First-principles data

Compound, System, Theory, Remark, log₁₀ of the second-order rate constant (cm³ molecule⁻¹ s⁻¹) in the infinite-pressure limit at 100 °C, log₁₀ of the second-order rate constant (cm³ molecule⁻¹ s⁻¹) in the infinite-pressure limit at 200 °C, log₁₀ of the second-order rate constant (cm³ molecule⁻¹ s⁻¹) in the infinite-pressure limit at 300 °C, log₁₀ of the second-order rate constant (cm³ molecule⁻¹ s⁻¹) in the infinite-pressure limit at 400 °C
gas-phase reaction Ru(cyclo[CHCHCHCHN])(EtCp) + SiH(NH2)3 → RuH(EtCp) + Si(NH2)3(cyclo[NCHCHCHCH]), second reactant: a molecular model of a hydride on nitride; surface modeled: silicon nitride, transition-state theory with Eckart tunneling on PW6B95-D3(BJ)//ωB97X-D3(BJ), "not checked against measurements; in ωB97M-V at 300 °C it's limited by the products' separation, so only an upper bound; another of the model's groups binds in the highest saddle, which may lie too low", -35.7, -29.8, -26.0, -23.4
the gas-phase protolysis Pt(CH3)2(cod) + N2H4 → Pt(NH2NH)(CH3)(cod) + CH4, "cod: 1,5-cyclooctadiene", transition-state theory with Eckart tunneling on ωB97M-V//ωB97X-D3(BJ), this method missed its lab check on rates, -35.4, -31.3, -28.4, -26.4
ligand-exchange pathway from InF3 + BH3 to InHF2 + BH2F in the gas phase, -, transition-state theory with Eckart tunneling on r2SCAN-D4//ωB97X-D3(BJ), "not checked against measurements; in ωB97M-V at 300 °C it's limited by collisions, so only an upper bound; overstated, as the saddle lies below the reactants", -9.2, -9.2, -9.1, -9.1
abstraction WO2Cl2(g) + H(g) → WO2Cl(g) + HCl(g), -, transition-state theory with Eckart tunneling on ωB97M-V//ωB97X-D3(BJ), not checked against measurements; strong spin-orbit coupling is left out, -12.4, -12.0, -11.7, -11.5
ligand-exchange pathway from MoF6 + Zn(C2H5)2 to Mo(C2H5)F5 + Zn(C2H5)F in the gas phase, -, transition-state theory with Eckart tunneling on r2SCAN-D4//ωB97X-D3(BJ), not checked against measurements, -18.5, -17.8, -17.4, -17.0
gas-phase reaction WF6 + Si(OH)(OSiH3)3 → W(OSi(OSiH3)3)F5 + HF, second reactant: a molecular model of a lone silanol; surface modeled: silica, transition-state theory with Eckart tunneling on PBE0-D3(BJ)//ωB97X-D3(BJ), not checked against measurements, -23.9, -22.3, -21.3, -20.5
oxidative addition reaction Pt(CH3)2(CO)2 + HCl → PtH(CH3)2Cl(CO)2 in the gas phase, -, transition-state theory with Eckart tunneling on PBE0-D3(BJ)//ωB97X-D3(BJ), the same calculation in ωB97M-V missed its lab check on rates; may be far slower at low pressure, -35.6, -30.9, -27.7, -25.5
gas-phase ligand exchange Cu(acac)2 + AlH(CH3)2 → CuH(acac) + Al(acac)(CH3)2, acac: acetylacetonate, transition-state theory with Eckart tunneling on ωB97M-V//ωB97X-D3(BJ), "not checked against measurements; in ωB97M-V at 300 °C it's limited by collisions, so only an upper bound; overstated, as the saddle lies below the reactants", -9.5, -9.4, -9.4, -9.4